Calculated properties

MACE-MPA-0 (machine-learned potential) predicts that Al2InGa3N3As3 in P31m has a heat of formation of -0.37 eV/atom.